transition-state theory on RPBE-D3(0) on r²SCAN+rVV10 geometries predicts that a single CO molecule on a suspended graphene membrane with a nanopore left by one missing six-membered ring and 6 oxygen atoms replacing the rim carbons (remark: not checked against measurements; rough, by a factor of ten or more; no tunnelling) has a log10 of the permeation rate per pore in s⁻¹ from the gas at 1 bar and 25 °C of 1.6 and a log10 of the permeation rate per pore in s⁻¹ from the gas at 1 bar and 400 °C of 3.8.